formula, space group, system, functional, result, experimental value
NbTaO5, "P21/m, #11", "neutral point defect V_O (site 3 of 4), periodic cell with 28 atoms", DFT-PBE, "avg. 1NN radial relaxation around the defect (+ outward, − inward) -0.006 Å; maximum atomic displacement in the host lattice 0.440 Å", -
CoNiAl2, P21, "(100) surface, 13.8 Å film", DFT-PBE, work function φ 4.55 eV, -
SnSi2Ge3, P3m1, "(11-20) surface, 8.1 Å film, hydrogen-capped", DFT-PBEsol, electron affinity χ 3.41 eV, -
GeCrTe3, -, isolated sheet, DFT-PBE, E_vac − E_VBM 4.97 eV, -
(11-20)-oriented SnSi3 surface, "P3m1, #156", 6.0 Å layer with hydrogen surface passivation, PET-OMat-S (machine-learned potential), surface energy γ relative to the bulk crystal and gas-phase H2 0.051 J/m2, -
Hf4TaVNb2N8, Fmm2, -, MACE-MPA-0 (machine-learned potential), transverse elastic wave velocity in the polycrystal 3.589 km/s; Debye characteristic temperature from elastic data 534.4 K, -
GeBi2Te4, R-3m, -, HSE03, computed bandgap energy 0.75 eV, band gap 0.18 eV
(100)-oriented rutile germanium(IV) oxide surface, "P42/mnm, #136", thickness t = 6.6 Å, HSE06@PBE, computed minimum vertical band gap 4.172 eV, "bulk GeO2 (rutile, P42/mnm): band gap 4.6 eV"